First-principles data

1. interstitial molecular O$_{2}$ in amorphous indium zinc oxide (In:Zn = 5:1), mean over near-void sites: HISS (remark: a learned potential made the glass; not checked against measurements, and a related check on crystals missed) (2−/0) charge transition level below the CBM 0.64 eV, (1−/0) charge transition level below the CBM 0.94 eV, (2−/1−) charge transition level below the CBM 0.36 eV